DFT results

Calculations on Ba5Ta2Nb2O15 in P3m1 with hybrid DFT (HSE06) yield a theoretical band gap Eg of 4.2 eV.

Calculations on BeGaSiN3 in Cc with hybrid DFT (HSE06) yield a theoretical band gap Eg of 5.7 eV.

Calculations on the indium aluminum phosphide In2Al3P5 in R3m with HSEsol yield a theoretical band gap Eg of 1.7 eV.

Experiment gives Si (phase not stated) a band gap of 1.1 eV (indirect, bulk). Calculations on Si in C2/m with HISS yield a theoretical band gap Eg of 1.5 eV.

With MGGAC, we obtain for a (001)-oriented film of titanium selenide TiSe2 (thickness of about 8 Å, with substitution of the outermost Se by S) a theoretical band gap Eg of 0.3 eV.

Calculations on K2SCl6 in C2/m with DFT-PBEsol yield a theoretical band gap Eg of 2.0 eV.

Calculations on the (010) surface of Cs2TeO2F4 in C2/m (12.5 Å film) with hybrid DFT (HSE06) yield a theoretical band gap Eg of 5.1 eV.

With HSE03, we obtain for the (001) surface plane of iron cobalt germanide FeCo3Ge in Cmcm (thickness t = 7.9 Å) a theoretical band gap Eg of 0.0 eV.

Calculations on the barium strontium oxide BaSrO4 in Cmmm with DD-r2SCANH yield a theoretical band gap Eg of 5.7 eV.

Calculations on the (010) surface plane of niobium phosphide NbP2 in C2/m (thickness t = 9.7 Å) with vdW-DF3-opt2 yield a theoretical band gap Eg of 0.0 eV.

Experimentally, bulk BaAu5 (P6/mmm) has a band gap of 0 eV (a metal, no gap). Calculations on the (10-10) surface plane of BaAu5 intermetallic in P6/mmm (thickness t = 16.0 Å) with hybrid DFT (HSE06) yield a theoretical band gap Eg of 0.0 eV.

Calculations on the (110) surface of TaMoO4 in I41md (4.9 Å film) with hybrid DFT (HSE06) yield a theoretical band gap Eg of 0.0 eV.

With hybrid DFT (HSE06), we obtain for the (10-10) surface plane of Pt3Cu intermetallic in R-3m (thickness t = 3.9 Å) a theoretical band gap Eg of 0.0 eV.

With hybrid DFT (HSE06), we obtain for the (100) surface plane of PtZn3 intermetallic in I4/mmm (thickness t = 3.8 Å) a theoretical band gap Eg of 0.0 eV.

With HISS, we obtain for a (010)-oriented film of Au5Cu intermetallic (~8 Å slab cut parallel to {11-20} of the hexagonal parent structure, with Ag occupying the outermost Au sites) a theoretical band gap Eg of 0.0 eV.

With hybrid DFT (HSE06), we obtain for the lutetium scandium indium fluoride LuSc3In2F14 in Imm2 a theoretical band gap Eg of 5.0 eV.

With hybrid DFT (HSE06), we obtain for a (001)-oriented film of calcium platinum hydride CaPtH4 (~10 Å thick, indexed on the ordered crystal's axes) a theoretical band gap Eg of 2.5 eV.

Calculations on YScTi2V2Ir4 in C222 with HSE12s yield a theoretical band gap Eg of 0.0 eV.

With HSEsol+SOC, we obtain for the (110) surface of HfZrMoIr in F-43m (4.6 Å film) a theoretical band gap Eg of 0.0 eV.

With hybrid DFT (HSE06), we obtain for the (110) surface plane of Ta5Fe intermetallic in P4/mmm (thickness t = 6.7 Å) a theoretical band gap Eg of 0.0 eV.

Calculations on the (010) surface of Ti2N2S in Cmc21 (11.8 Å film) with hybrid DFT (HSE06) yield a theoretical band gap Eg of 2.5 eV.

Calculations on a (10-10) film of Hf6Sb2As (about 13 Å thick (on the ordered crystal's own axes), with Ti for the outermost Hf) with hybrid DFT (HSE06) yield a theoretical band gap Eg of 0.0 eV.

With DFT-PBEsol, we obtain for TaNb3Ni12 intermetallic in Immm a theoretical band gap Eg of 0.0 eV.

Calculations on K2AgAuC4 in Pmmm with DD-RSH-CAM yield a theoretical band gap Eg of 4.6 eV.